First-principles data

formula, case, functional, remark, result
an isolated pair of neutral Ca and Cs atoms, "lowest electronic state found, classical scattering by the repulsive part of the potential, by centre-of-mass energy", scalar-relativistic CCSD(T), "not checked against measurements; less sure, as one determinant describes the pair poorly", MTCS at 100 eV 5.33 Å²; MTCS at 300 eV 3.07 Å²; MTCS at 1000 eV 1.50 Å²; MTCS at 3000 eV 0.740 Å²
neutral H atom interacting with a neutral Ne atom in vacuum, "lowest electronic state obtained, classical binary collision, repulsive part of the potential only, energy in the centre-of-mass frame", scalar-relativistic PBE0, not checked against measurements, MTCS at 100 eV 0.406 Å²; MTCS at 300 eV 0.170 Å²; MTCS at 1000 eV 0.0476 Å²
neutral I atom interacting with a neutral Ir atom in vacuum, "lowest electronic state obtained, classical binary collision, repulsive part of the potential only, energy in the centre-of-mass frame", scalar-relativistic ωB97M-V, not checked against measurements, MTCS at 100 eV 5.73 Å²; MTCS at 300 eV 3.82 Å²; MTCS at 1000 eV 2.21 Å²; MTCS at 3000 eV 1.24 Å²
neutral Ge atom interacting with a neutral Nb atom in vacuum, "lowest electronic state obtained, classical binary collision, repulsive part of the potential only, energy in the centre-of-mass frame", scalar-relativistic PBE0, not checked against measurements, MTCS at 100 eV 4.37 Å²; MTCS at 300 eV 2.70 Å²; MTCS at 1000 eV 1.45 Å²; MTCS at 3000 eV 0.783 Å²
neutral Sb atom interacting with a neutral W atom in vacuum, "lowest electronic state obtained, classical binary collision, repulsive part of the potential only, energy in the centre-of-mass frame", scalar-relativistic CCSD(T), not checked against measurements, MTCS at 100 eV 5.68 Å²
neutral Cd atom interacting with a neutral In atom in vacuum, "lowest electronic state obtained, classical binary collision, repulsive part of the potential only, energy in the centre-of-mass frame", scalar-relativistic MP2, "not checked against measurements; less sure, as one determinant describes the pair poorly", MTCS at 300 eV 3.55 Å²
neutral Se atom interacting with a neutral Cs atom in vacuum, "lowest electronic state obtained, classical binary collision, repulsive part of the potential only, energy in the centre-of-mass frame", scalar-relativistic LDA, not checked against measurements, MTCS at 100 eV 5.37 Å²; MTCS at 300 eV 3.30 Å²; MTCS at 1000 eV 1.79 Å²; MTCS at 3000 eV 0.934 Å²
neutral Ag atom interacting with a neutral Hf atom in vacuum, "lowest electronic state obtained, classical binary collision, repulsive part of the potential only, energy in the centre-of-mass frame", scalar-relativistic ωB97M-V, not checked against measurements, MTCS at 100 eV 5.05 Å²; MTCS at 300 eV 3.31 Å²; MTCS at 1000 eV 1.95 Å²; MTCS at 3000 eV 1.11 Å²
neutral Cr atom interacting with a neutral Pd atom in vacuum, "lowest electronic state obtained, classical binary collision, repulsive part of the potential only, energy in the centre-of-mass frame", scalar-relativistic ωB97M-V, not checked against measurements, MTCS at 100 eV 3.84 Å²; MTCS at 300 eV 2.43 Å²; MTCS at 1000 eV 1.37 Å²; MTCS at 3000 eV 0.724 Å²
neutral O atom interacting with a neutral Co atom in vacuum, "lowest electronic state obtained, classical binary collision, repulsive part of the potential only, energy in the centre-of-mass frame", scalar-relativistic ωB97M-V, not checked against measurements, MTCS at 100 eV 1.98 Å²; MTCS at 300 eV 1.16 Å²; MTCS at 1000 eV 0.589 Å²; MTCS at 3000 eV 0.258 Å²
neutral N atom interacting with a neutral K atom in vacuum, "lowest electronic state obtained, classical binary collision, repulsive part of the potential only, energy in the centre-of-mass frame", scalar-relativistic CCSD(T), not checked against measurements, MTCS at 100 eV 2.03 Å²; MTCS at 300 eV 1.18 Å²; MTCS at 1000 eV 0.500 Å²; MTCS at 3000 eV 0.196 Å²
an isolated pair of neutral N and I atoms, "lowest electronic state found, classical scattering by the repulsive part of the potential, by centre-of-mass energy", scalar-relativistic r2SCAN, not checked against measurements, MTCS at 100 eV 3.16 Å²; MTCS at 300 eV 1.82 Å²; MTCS at 1000 eV 0.867 Å²; MTCS at 3000 eV 0.384 Å²
neutral F atom interacting with a neutral Cr atom in vacuum, "lowest electronic state obtained, classical binary collision, repulsive part of the potential only, energy in the centre-of-mass frame", scalar-relativistic ωB97M-V, not checked against measurements, MTCS at 100 eV 2.17 Å²; MTCS at 300 eV 1.24 Å²; MTCS at 1000 eV 0.618 Å²; MTCS at 3000 eV 0.266 Å²
neutral As atom interacting with a neutral Br atom in vacuum, "lowest electronic state obtained, classical binary collision, repulsive part of the potential only, energy in the centre-of-mass frame", scalar-relativistic r2SCAN, not checked against measurements, MTCS at 100 eV 4.23 Å²; MTCS at 300 eV 2.57 Å²; MTCS at 1000 eV 1.41 Å²; MTCS at 3000 eV 0.737 Å²
neutral Mo atom interacting with a neutral Os atom in vacuum, "lowest electronic state obtained, classical binary collision, repulsive part of the potential only, energy in the centre-of-mass frame", scalar-relativistic MP2, "not checked against measurements; less sure, as one determinant describes the pair poorly; far from CCSD(T), as second order isn't enough", MTCS at 100 eV 4.69 Å²; MTCS at 300 eV 3.24 Å²; MTCS at 1000 eV 1.95 Å²; MTCS at 3000 eV 1.09 Å²
neutral Cr atom interacting with a neutral Lu atom in vacuum, "lowest electronic state obtained, classical binary collision, repulsive part of the potential only, energy in the centre-of-mass frame", scalar-relativistic ωB97M-V, not checked against measurements, MTCS at 100 eV 3.88 Å²; MTCS at 300 eV 2.52 Å²; MTCS at 1000 eV 1.46 Å²; MTCS at 3000 eV 0.798 Å²
neutral Nb atom interacting with a neutral Ag atom in vacuum, "lowest electronic state obtained, classical binary collision, repulsive part of the potential only, energy in the centre-of-mass frame", scalar-relativistic MP2, not checked against measurements, MTCS at 100 eV 4.77 Å²; MTCS at 300 eV 3.10 Å²; MTCS at 1000 eV 1.80 Å²; MTCS at 3000 eV 0.970 Å²
an isolated pair of neutral Pd and Hg atoms, "lowest electronic state found, classical scattering by the repulsive part of the potential, by centre-of-mass energy", scalar-relativistic MP2, not checked against measurements, MTCS at 100 eV 5.65 Å²; MTCS at 300 eV 3.69 Å²
neutral Ar atom interacting with a neutral Sr atom in vacuum, "lowest electronic state obtained, classical binary collision, repulsive part of the potential only, energy in the centre-of-mass frame", scalar-relativistic r2SCAN, not checked against measurements, MTCS at 100 eV 4.51 Å²; MTCS at 300 eV 2.55 Å²; MTCS at 1000 eV 1.21 Å²; MTCS at 3000 eV 0.578 Å²
an isolated pair of neutral Bi atoms, "lowest electronic state found, classical scattering by the repulsive part of the potential, by centre-of-mass energy", scalar-relativistic CCSD(T), not checked against measurements, MTCS at 100 eV 6.57 Å²; MTCS at 300 eV 4.40 Å²
neutral Ar atom interacting with a neutral I atom in vacuum, "lowest electronic state obtained, classical binary collision, repulsive part of the potential only, energy in the centre-of-mass frame", scalar-relativistic r2SCAN, not checked against measurements, MTCS at 100 eV 4.96 Å²; MTCS at 300 eV 2.91 Å²; MTCS at 1000 eV 1.43 Å²; MTCS at 3000 eV 0.693 Å²
neutral Cl atom interacting with a neutral Ca atom in vacuum, "lowest electronic state obtained, classical binary collision, repulsive part of the potential only, energy in the centre-of-mass frame", scalar-relativistic Hartree-Fock, not checked against measurements, MTCS at 100 eV 3.65 Å²; MTCS at 300 eV 2.04 Å²; MTCS at 1000 eV 0.907 Å²; MTCS at 3000 eV 0.392 Å²
neutral Mg atom interacting with a neutral Ge atom in vacuum, "lowest electronic state obtained, classical binary collision, repulsive part of the potential only, energy in the centre-of-mass frame", scalar-relativistic LDA, not checked against measurements, MTCS at 100 eV 2.99 Å²; MTCS at 300 eV 1.75 Å²; MTCS at 1000 eV 0.858 Å²; MTCS at 3000 eV 0.393 Å²
neutral Be atom interacting with a neutral Sb atom in vacuum, "lowest electronic state obtained, classical binary collision, repulsive part of the potential only, energy in the centre-of-mass frame", scalar-relativistic Hartree-Fock, not checked against measurements, MTCS at 100 eV 2.57 Å²; MTCS at 300 eV 1.38 Å²; MTCS at 1000 eV 0.606 Å²; MTCS at 3000 eV 0.249 Å²